Q: What does MACE-MPA-0 (machine-learned potential) give for Sc<sub>2</sub>SnO<sub>2</sub> (I4/mmm, No. 139)?
A: The bulk elastic modulus is 65 GPa.

Q: What does HSE12s give for the Co<sub>3</sub>Zn (11-20) surface (P-6m2, No. 187) (6.3 Å film) (remark: doubtful: the cells may be in different spin or electronic states, so their differences needn't come from the stated change)?
A: The workfunction is 4.29 eV.